Computed values

Calculations on the reaction Hf(NMe2)4 → C8H23HfN4* + H* (by C-H scission; Hf(NMe2)4 = tetrakis(dimethylamido)hafnium) at a full inhibitor layer of hexamethyldisilazane (bound by SiMe3(NHSiMe3) → Si2C6H18N* + ½ H2; 1.9 per nm²), less one molecule per cell, on bare Ru(0001) slab (1.57 nm² of surface per supercell) with r2SCAN+rVV10 (remark: other bonds change too) yield a Bader charge on the reacting Ru atom in the transition state of 0.07 e, a Bader charge on the reacting C atom in the transition state of 0.14 e and a Bader charge on the reacting H atom in the transition state of -0.02 e.